Simulation summary

α-cristobalite SiO2(101) with 4.9 Si-CH3 per nm², recoil ejection of H from the surface, kick along the outward normal to the H atom, which has 1 H-C bond to the surface and is outermost, 1.63 nm² cell at 0 K by r²SCAN molecular dynamics (remark: not checked against measurements) → outward kinetic energy of the emitted hydrogen atom far from the surface, estimated for a recoil of 5.198 eV 0.05 eV, outward kinetic energy of the emitted hydrogen atom far from the surface, estimated for a recoil of 5.484 eV 0.26 eV, outward kinetic energy of the emitted hydrogen atom far from the surface, estimated for a recoil of 7.065 eV 1.91 eV
initially clean Cu(111) with 18.2 H atoms added per nm², recoil ejection of H from the surface, kick along the outward normal to the H atom, which has 3 H-Cu bonds to the surface and is outermost, 0.66 nm² cell at 0 K by r²SCAN molecular dynamics (remark: not checked against measurements) → outward kinetic energy of the emitted hydrogen atom far from the surface, estimated for a recoil of 2.491 eV 0.07 eV, outward kinetic energy of the emitted hydrogen atom far from the surface, estimated for a recoil of 3.674 eV 1.25 eV
β-Si3N4(0001) with 6.0 Si-H and 6.0 NH per nm², recoil ejection of H from the surface, kick along the outward normal to the H atom, which has 1 H-Si bond to the surface and is outermost, 1.50 nm² cell at 0 K by r²SCAN molecular dynamics (remark: not checked against measurements) → outward kinetic energy of the emitted hydrogen atom far from the surface, estimated for a recoil of 4.375 eV 0.14 eV, outward kinetic energy of the emitted hydrogen atom far from the surface, estimated for a recoil of 6.013 eV 1.83 eV